Computed values

compound & system & method & remark & result \\
\hline
TiN(100) (clean surface) & reaction MoCl5 → MoCl4* + Cl*, 1.16 nm² of surface per supercell & r2SCAN+rVV10 & - & transition-state Bader charge of the reacting Ti atom 1.79 e; transition-state Bader charge of the reacting Mo atom 1.38 e; transition-state Bader charge of the reacting Cl atom -0.67 e \\
a-TiO$_{2}$ with a surface OH coverage of 4.1 per nm² & reaction [C5H7O2]* + HfCl4 → Cl* + [C5H7O2]HfCl3* at a full inhibitor layer of acetylacetone (enol) (bound by Hacac + OH* → C5H7O2* + H2O; 2.0 per nm²), 1.46 nm² of surface per supercell & r2SCAN+rVV10 & one patch of a glass that a learned potential made & transition-state Bader charge of the reacting Ti atom 2.31 e; transition-state Bader charge of the reacting O atom -1.27 e; transition-state Bader charge of the reacting Hf atom 2.54 e; transition-state Bader charge of the reacting Cl atom -0.71 e \\